* Si-N bond scission by aqueous H3PO4 in SiF3-NHSiH3 (a model cluster for Si3N4), no added explicit water, 1 mol L⁻¹ etchant, associative reaction path: ωB97M-V/C-PCM//B3LYP-D4 (remark: this method missed its lab check; ωB97M-V's Si-N barriers are far below those from measured etch rates) activation free energy at 25 °C (largest rise from the reactants or any earlier minimum) 36.4 kJ mol⁻¹, log10 of the per-bond transition state theory rate in s⁻¹ at 25 °C in 1 M etchant 6.4
* pristine monoclinic HfO2(001), reacted trisilylamine (split into H8NSi3 (on Hf and O) and H (on Hf)), coverage = 0.95/nm2: r²SCAN on r²SCAN+rVV10 geometries (remark: the surface is metastable, as it has a lower form; other products may be lower) change in vacuum level on adsorption (after minus before) -0.21 eV
* BN in F-43m, N on B's site, charge -1, spin 1/2, about Cs symmetry: PBEsol on HSE06 geometries net spin magnetization summed over all B sites 0.06 electrons, net spin magnetization summed over all N sites 0.94 electrons
* the reaction Mo(CO)2* → Mo(CO)* + CO* on Mo/Si-terminated tetragonal MoSi2(110): RPBE//rev-vdW-DF2 activation barrier relative to the adsorbed reactant 0.58 eV